Calculated properties

When MoO2F2 in Cmcm is calculated with HSE06, the calculated direct band gap is 5.50 eV. We ran HSE06 on NaCu3O2 in Ibam and found that its calculated band gap Eg is 2.31 eV.